Calculated properties

When WC-type niobium(III) nitride is calculated with PBEsol+DMFT, the largest lasting moment of a d shell in the paramagnet is 0.000 μB and the largest instantaneous moment of a d shell is 1.568 μB. We ran PBEsol+DMFT on NbNi2Al (P63/mmc) and found that its largest lasting moment of a d shell in the paramagnet is 0.065 μB, its largest instantaneous moment of a d shell is 1.756 μB and its mass enhancement of the quasiparticles is 1.263. When ZrTiAs2Te2 (Imm2) is calculated with PBEsol+DMFT, the largest lasting moment of a d shell in the paramagnet is 0.000 μB and the largest instantaneous moment of a d shell is 1.607 μB. When FeAlF6 (P-31c) is calculated with PBEsol+DMFT, the largest lasting moment of a d shell in the paramagnet is 4.814 μB and the largest instantaneous moment of a d shell is 4.831 μB. When MgMnF4 (P21/c) is calculated with PBEsol+DMFT, the largest lasting moment of a d shell in the paramagnet is 4.921 μB and the largest instantaneous moment of a d shell is 4.929 μB. When neutral S_{Ti} in InMnTiS3 (Cmcm) (36-atom simulation cell) is calculated with PBEsol+DMFT (remark: not the ground state), the largest lasting moment of a d shell in the paramagnet is 4.055 μB and the largest instantaneous moment of a d shell is 4.148 μB. When the (11-20) surface plane of CoAg2Al2 (R3m) (film thickness 5.6 Å) is calculated with PBEsol+DMFT, the largest lasting moment of a d shell in the paramagnet is 1.451 μB, the largest instantaneous moment of a d shell is 1.780 μB and the mass enhancement of the quasiparticles is 3.958. When Al_{Tl} in HCuTlSeO5 (P21/m) (site fraction 1/4) is calculated with PBEsol+DMFT (remark: not the ground state), the largest lasting moment of a d shell in the paramagnet is 0.947 μB and the largest instantaneous moment of a d shell is 0.985 μB.